tetragonal ordered Sn0.1Si0.9 (I-4), Ga replacing Sn, 1 in every 4 substituted; hybrid DFT (HSE06) (remark: doubtful: it includes the strain energy of another functional's geometry); energy of substitution: 0.54 eV
A15 Mo3Pt (Pm-3n), Zn replacing Pt, 1 in every 8 substituted; MS-PBEl (remark: doubtful: it includes the strain energy of another functional's geometry); energy of substitution: 0.63 eV
tetragonal ordered Ga0.75Al0.25Sb (P-4m2), Cd replacing Ga (site 1 of 2), 1 in every 12 substituted; r2SCAN+SOC; energy of substitution: 0.63 eV
Heusler MnCo2Sn, W replacing Mn, 1 in every 8 substituted; MACE-MPA-0 (machine-learned potential); energy of substitution: 0.99 eV
tetragonal TiNbGa6 (P4/mmm), Pb replacing Ga (next to 8 Ga and 4 Nb), 1 in every 24 substituted; DFT (PBEsol); energy of substitution: 2.28 eV
cubic MnCo2Ge (Fm-3m), Ti replacing Co, 1 in every 16 substituted; MACE-MPA-0 (machine-learned potential); energy of substitution: 0.04 eV
tetragonal Ti8Al (I4/mmm), Hf replacing Ti (next to 2 Al and 10 Ti), 1 in every 24 substituted; SOGGA (remark: doubtful: it includes the strain energy of another functional's geometry); energy of substitution: 0.17 eV
monoclinic LiInSi2O6 (C2/c), Ga replacing Si, 1 in every 8 substituted; PET-OMat-S (machine-learned potential); energy of substitution: 4.74 eV
orthorhombic ZnGeN2, B replacing Ge, 1 in every 8 substituted; SCAN+rVV10 (remark: doubtful: it includes the strain energy of another functional's geometry); energy of substitution: 0.98 eV
tetragonal HgInCl (I4/mmm), Zn replacing In, 1 in every 10 substituted; rVV10; energy of substitution: 1.02 eV
Au2Sn2Sb (Cmc21), Pb substituting for Sn (next to 3 Au and 1 Sb), 1 in 12; DFT (LDA) (remark: doubtful: it includes the strain energy of another functional's geometry); energy of substitution: 0.18 eV
4Hb-TaSe2 (P63/mmc), Te replacing Se (site 1 of 2), 1 in every 24 substituted; rVV10; energy of substitution: 0.78 eV
rhombohedral BaMgCu2 (R-3m), Ag replacing Mg, 1 in every 8 substituted; DFT (r2SCAN); energy of substitution: -0.10 eV
Zr3GeO8 (I-42m), Pd substituting for Ge, 1 in 4; hybrid DFT (HSE06); energy of substitution: 6.57 eV
monoclinic ordered In0.25Ga0.375Al0.375P (Pm), Si replacing Al (site 2 of 3), 1 in every 6 substituted; hybrid DFT (HSE06) (remark: doubtful: it includes the strain energy of another functional's geometry); energy of substitution: 2.24 eV
PdAuNiSn2 (P3m1), Sb substituting for Sn (next to 3 Ni and 3 Pd), 1 in 12; AM05 (remark: doubtful: it includes the strain energy of another functional's geometry); energy of substitution: 0.41 eV
CuAlSTe (I212121), N substituting for S, 1 in 8; PBEsol+D3(BJ) (remark: doubtful: it includes the strain energy of another functional's geometry); energy of substitution: 1.38 eV
monoclinic Al3B3P4As2 (Cm), In replacing Al (site 1 of 3), 1 in every 6 substituted; PET-OMat-S (machine-learned potential); energy of substitution: 1.31 eV
tetragonal ZnIr2Te4 (I41/amd), Ga replacing Zn, 1 in every 4 substituted; hybrid DFT (HSE06) (remark: doubtful: it includes the strain energy of another functional's geometry); energy of substitution: 0.91 eV
β1-Ni3Si, Bi replacing Ni, 1 in every 24 substituted; hybrid DFT (HSE06); energy of substitution: 3.67 eV
Ag2PbBr4 (C2/m), Cl substituting for Br (2-fold site), 1 in 16; WC (remark: doubtful: it includes the strain energy of another functional's geometry); energy of substitution: -0.16 eV
orthorhombic Rb2VAs2 (Ibam), Ta replacing vanadium, 1 in every 6 substituted; DFT (r2SCAN); energy of substitution: 0.09 eV
Li2Ba2SbBi (P-6m2), As substituting for Bi, 1 in 4; rev-vdW-DF2; energy of substitution: -0.35 eV
cubic Fe4PtPd (F-43m), Mn replacing Fe, 1 in every 16 substituted; DFT (r2SCAN) (remark: doubtful); energy of substitution: 0.25 eV